First-principles data

According to r2SCAN, TiN ([001] axis strained uniaxially by -0.5%) has a wavenumber of the lowest-lying optical phonon at the Brillouin zone centre (negative if imaginary) of 517.2 cm⁻¹.
According to MACE-MPA-0 (machine-learned potential), Li2Ni2CS in P4mm, No. 99 has a wavenumber of the lowest-lying optical phonon at the Brillouin zone centre (negative if imaginary) of 75.59 cm⁻¹.